NaScS₂O₈ (#164)
functional: PBEsol
calculated bandgap: 4.05 eV

Ag2CdGeTe4 (I-4)
functional: HISS
calculated bandgap: 1.25 eV

SnPtGe (#216)
functional: HSE12s
calculated bandgap: 0.00 eV

Ca₆PdSb₂Au₃ (#71)
functional: r2SCAN+D3(BJ)
calculated bandgap: 0.00 eV

Be₂Ta (#191), using the Be₂Zr cell parameters
functional: HISS
calculated bandgap: 0.00 eV

PbClI (#2)
functional: HSE06
calculated bandgap: 3.43 eV

Hg₄BeS₄Te (#44)
functional: r2SCAN+SOC
calculated bandgap: 0.00 eV

tetragonal SiS2 (I-42d)
functional: LDA
calculated bandgap: 2.61 eV

CsLaTe2 (R3m), +2.4% uniaxial strain along [11-20], other dimensions held
functional: rVV10
calculated bandgap: 1.62 eV

Ta₂Tl (#139)
functional: HSE06
calculated bandgap: 0.00 eV

TiSnS₃Se (#6)
functional: HSEsol
calculated bandgap: 0.00 eV

ZrWC (#189)
functional: SCAN+rVV10
calculated bandgap: 0.00 eV

Ta₂O₅ (#65), under 6 GPa pressure
functional: HSE06
calculated bandgap: 3.62 eV
observed: Ta2O5 (phase not stated) at ambient pressure: band gap = 4.2 eV (300 K)

Al₃GaS₄Te₂ (#8)
functional: r2SCAN
calculated bandgap: 2.35 eV

Mg₃BeH₄F₄ (#5)
functional: HSE06
calculated bandgap: 6.71 eV

Na₃Ag₂AuF₆ (#12), under biaxial strain of +0.8% in the (001) plane
functional: MS-PBEl
calculated bandgap: 2.27 eV

Ga₃AsSb₂ (#156), using the Al₃AsSb₂ cell parameters
functional: MGGAC
calculated bandgap: 0.41 eV

AlB₅P₅As (#6), +2% uniaxial strain parallel to [010]
functional: LDA
remark: doubtful: the gap is so narrow that the bands may be crossed or inverted
calculated bandgap: 0.08 eV

Mg₂AsN₃ (#36)
functional: evGW@r2SCAN
calculated bandgap: 5.00 eV

TiCo₅ (#65), using the TiIr₅ cell parameters
functional: LDA
remark: doubtful
calculated bandgap: 0.00 eV

Rb₂ThSnS₄ (#10)
functional: HSE06
calculated bandgap: 2.04 eV

RbBaBO₃ (#12)
functional: HSE06
calculated bandgap: 4.90 eV

WVSi₄ (#129)
functional: HSE06
calculated bandgap: 0.00 eV

KZnSb (#216)
functional: HSE06
calculated bandgap: 0.00 eV